We ran RPBE on r²SCAN geometries on an extra Ti atom in amorphous Ru46W28N26 (relaxed from the largest voids, mean over sites) (remark: not checked against measurements; a learned potential made the glass; the glass settled further at some sites) and found that its solution energy relative to bulk Ti is -1.37 eV.